DFT results

## Fe7PtN2 in Fm-3m
r2SCAN meta-GGA results
Fermi-level DOS projected onto Fe 3d orbitals (per eV per Fe atom): 0.42
Fermi-level DOS projected onto Pt 5d orbitals (per eV per Pt atom): 0.25
Fermi-level DOS projected onto N 2p orbitals (per eV per N atom): 0.095

## SrCaGa<sub>2</sub>Sn<sub>2</sub> in P6<sub>3</sub>/mmc
r2SCAN meta-GGA results
electric field gradient (EFG) V<sub>zz</sub> at tin nuclei: -5.23 ×10²¹ V/m²
Sn quadrupolar asymmetry parameter η<sub>Q</sub>: 0.00